RPBE//rev-vdW-DF2 gives Al-terminated NiAl(100) with additional Al adatoms on top (lateral cell area: 1.0 nm²) (remark: not checked against measurements) a mean energy of formation per adsorbate from Al(s) at 16.1 per nm² of -0.12 eV.
r²SCAN+rVV10//rev-vdW-DF2 gives an adlayer of IrCp on Ir(211) (lateral cell area: 1.82 nm²) (remark: not checked against measurements) a mean energy of formation per adsorbate from Ir(s), CH4(g) and H2(g) at 0.5 per nm² of 4.14 eV, a mean energy of formation per adsorbate from Ir(s), CH4(g) and H2(g) at 1.1 per nm² of 4.18 eV, a mean energy of formation per adsorbate from Ir(s), CH4(g) and H2(g) at 1.6 per nm² of 4.27 eV, a mean energy of formation per adsorbate from Ir(s), CH4(g) and H2(g) at 2.2 per nm² of 4.31 eV, a mean energy of formation per adsorbate from Ir(s), CH4(g) and H2(g) at 2.7 per nm² of 4.51 eV and a mean energy of formation per adsorbate from Ir(s), CH4(g) and H2(g) at 3.3 per nm² of 4.72 eV.
rev-vdW-DF2 gives (CH3)3CN adsorbed on Si-terminated tetragonal WSi2(112) (lateral cell area: 1.24 nm²) (remark: not checked against measurements; the surface itself rearranges; may be far too high, as forms that rebuild the surface were set aside) an adsorbate formation energy, averaged over all adsorbates at 4.8/nm², with respect to CH4(g), NH3(g) and H2(g) of 2.94 eV.
r²SCAN+rVV10//rev-vdW-DF2 predicts that O/NiSi2(111) adlayer system with atomic O on the Si termination (lateral cell area: 1.15 nm²) (remark: not checked against measurements; the surface itself rearranges; lies above a mixture of thinner and denser layers in rev-vdW-DF2; may be far too high, as forms that rebuild the surface were set aside) has an adsorbate formation energy averaged over the layer, 10.4 nm⁻², with the chemical potential set by O2(g) of -2.93 eV.
optB88-vdW//rev-vdW-DF2 predicts that the NH2* adlayer on Ni–Si-terminated NiSi(010) (cell axes b < a < c) (lateral cell area: 1.16 nm²) (remark: not checked against measurements; the surface itself rearranges; lies above a mixture of thinner and denser layers in rev-vdW-DF2; may be far too high, as forms that rebuild the surface were set aside) has an average formation energy per adsorbate with respect to NH3 and H2 gases, 13.0 adsorbates/nm² of -0.29 eV.
optB88-vdW//rev-vdW-DF2 gives CN adlayer on the Hf/N-terminated HfN(100) surface (lateral cell area: 1.03 nm²) (remark: not checked against measurements; the surface itself rearranges) an adsorbate formation energy, averaged over all adsorbates at 7.8/nm², with respect to CH4(g), NH3(g) and H2(g) of 1.66 eV.
rev-vdW-DF2 gives CN adlayer on the Al/Co-terminated CoAl(110) surface (lateral cell area: 0.91 nm²) (remark: not checked against measurements; at best metastable in rev-vdW-DF2) an adsorbate formation energy, averaged over all adsorbates at 8.8/nm², with respect to CH4(g), NH3(g) and H2(g) of 2.26 eV.
RPBE//rev-vdW-DF2 predicts that H/TaSi2(10-12) adlayer system with atomic H on the Si termination (lateral cell area: 1.53 nm²) (remark: not checked against measurements; the surface itself rearranges; at best metastable in rev-vdW-DF2) has an adsorbate formation energy averaged over the layer, 23.6 nm⁻², with the chemical potential set by H2(g) of 0.07 eV.
rev-vdW-DF2 predicts that C2H5 on Mo(110) (lateral cell area: 1.12 nm²) (remark: a forced packing, past saturation) has an average formation energy per adsorbate with respect to CH4 and H2 gases, 9.8 adsorbates/nm² of 1.64 eV.
optB88-vdW//rev-vdW-DF2 predicts that CN on Cu(111) (lateral cell area: 0.9 nm²) (remark: a forced packing, past saturation) has an adsorbate formation energy, averaged over all adsorbates at 14.4/nm², with respect to CH4(g), NH3(g) and H2(g) of 3.96 eV.
r²SCAN+rVV10//rev-vdW-DF2 gives pentane-2,4-dionate on the Ru(10-11) surface (0.93 nm² cell, acac: acetylacetonate) (remark: not checked against measurements) an adsorbate formation energy, averaged over all adsorbates at 1.1/nm², with respect to CH4(g), H2O(g) and H2(g) of 3.27 eV, an adsorbate formation energy, averaged over all adsorbates at 2.2/nm², with respect to CH4(g), H2O(g) and H2(g) of 3.57 eV, an adsorbate formation energy, averaged over all adsorbates at 3.2/nm², with respect to CH4(g), H2O(g) and H2(g) of 4.10 eV and an adsorbate formation energy, averaged over all adsorbates at 4.3/nm², with respect to CH4(g), H2O(g) and H2(g) of 4.78 eV.
RPBE//rev-vdW-DF2 predicts that an adlayer of Cp on Al-terminated Al3Ti(110) (1.87 nm² cell) (remark: not checked against measurements) has an average formation energy per adsorbate with respect to CH4 and H2 gases, 3.7 adsorbates/nm² of 6.97 eV, an average formation energy per adsorbate with respect to CH4 and H2 gases, 4.3 adsorbates/nm² of 7.06 eV and an average formation energy per adsorbate with respect to CH4 and H2 gases, 5.4 adsorbates/nm² of 7.66 eV.
rev-vdW-DF2 gives an adlayer of atomic O on Si-terminated hexagonal MoSi2(10-11) (1.07 nm² cell) (remark: not checked against measurements; lies above a mixture of thinner and denser layers in rev-vdW-DF2) an adsorbate formation energy averaged over the layer, 3.7 nm⁻², with the chemical potential set by O2(g) of -3.54 eV and an adsorbate formation energy averaged over the layer, 9.4 nm⁻², with the chemical potential set by O2(g) of -3.65 eV.
r²SCAN+rVV10//rev-vdW-DF2 predicts that Si-terminated NbSi2(10-12) with an adlayer of NH2 (lateral cell area: 1.53 nm²) (remark: not checked against measurements) has an average formation energy per adsorbate with respect to NH3 and H2 gases, 0.7 adsorbates/nm² of -1.39 eV, an average formation energy per adsorbate with respect to NH3 and H2 gases, 2.0 adsorbates/nm² of -1.34 eV, an average formation energy per adsorbate with respect to NH3 and H2 gases, 3.9 adsorbates/nm² of -1.16 eV and an average formation energy per adsorbate with respect to NH3 and H2 gases, 5.9 adsorbates/nm² of -0.96 eV.
optB88-vdW//rev-vdW-DF2 gives an atomic C adlayer on N-terminated ε-TaN(10-11) (lateral cell area: 1.12 nm²) (remark: not checked against measurements; the surface itself rearranges) an average formation energy per adsorbate with respect to CH4 and H2 gases, 8.9 adsorbates/nm² of 2.79 eV, an average formation energy per adsorbate with respect to CH4 and H2 gases, 9.8 adsorbates/nm² of 2.83 eV, an average formation energy per adsorbate with respect to CH4 and H2 gases, 10.7 adsorbates/nm² of 2.90 eV and an average formation energy per adsorbate with respect to CH4 and H2 gases, 11.6 adsorbates/nm² of 3.05 eV.
optB88-vdW//rev-vdW-DF2 predicts that SiH adlayer/C49-TiSi2(021) (Si-terminated, a < c < b) (lateral cell area: 1.36 nm²) (remark: not checked against measurements) has an average formation energy per adsorbate with respect to SiH4 and H2 gases, 0.7 adsorbates/nm² of -0.49 eV, an average formation energy per adsorbate with respect to SiH4 and H2 gases, 2.2 adsorbates/nm² of -0.50 eV, an average formation energy per adsorbate with respect to SiH4 and H2 gases, 3.7 adsorbates/nm² of -0.41 eV, an average formation energy per adsorbate with respect to SiH4 and H2 gases, 5.9 adsorbates/nm² of -0.37 eV, an average formation energy per adsorbate with respect to SiH4 and H2 gases, 7.4 adsorbates/nm² of -0.34 eV and an average formation energy per adsorbate with respect to SiH4 and H2 gases, 9.6 adsorbates/nm² of -0.28 eV.